Computed values

With r2SCAN+rVV10, we obtain for the etch step *IrF + *F → IrF2(g) (the Ir is an adatom, and takes F from the terrace) on Ir(111) with 3.9 F per nm² on its terrace (1.02 nm² cell) (remark: a structure isn't fully relaxed) a Bader charge of the reacting Ir atom at the transition state of 0.77 e and a Bader charge of the reacting F atom at the transition state of -0.56 e.